Computed values

When CaSi2B2O8 (P-1) is calculated with r2SCAN meta-GGA, the formation energy per atom is -2.83 eV atom⁻¹.
When thortveitite-type indium germanate (C2/m) is calculated with r2SCAN+rVV10, the formation energy per atom is -1.88 eV atom⁻¹.
We ran r2SCANh on In2SiO5 (Pnnm) and found that its formation energy per atom is -2.25 eV atom⁻¹.
We ran r2SCAN+rVV10 on the indium aluminum antimonide InAl2Sb3 (Imm2) and found that its formation energy per atom is -0.22 eV atom⁻¹.
When NaLiCuAl4Si2 (I4mm) is calculated with r2SCAN meta-GGA, the formation energy per atom is -0.17 eV atom⁻¹.
When the iron titanium oxide Fe8TiO14 (R3) is calculated with r2SCAN+U, the formation energy per atom is -1.89 eV atom⁻¹.
We ran r2SCAN meta-GGA on CaMnSiO5 (C2/c) and found that its formation energy per atom is -2.80 eV atom⁻¹.
We ran r2SCAN meta-GGA on KAu4In2 intermetallic (I4/mmm) and found that its formation energy per atom is -0.26 eV atom⁻¹.
We ran HSE06 hybrid DFT on the holmium protactinium hafnium oxide Ho3Pa3Hf2O16 (Im-3m) and found that its formation energy per atom is -3.78 eV atom⁻¹.
When Li2SiTeS2 (Cmc21) is calculated with r2SCAN meta-GGA, the formation energy per atom is -1.01 eV atom⁻¹.
When CsIn4As3Se2 (C2/c) is calculated with r2SCAN+rVV10, the formation energy per atom is -0.65 eV atom⁻¹.
When the tantalum gallium arsenide TaGaAs (P4/nmm) is calculated with GGA-PBEsol, the formation energy per atom is -0.39 eV atom⁻¹.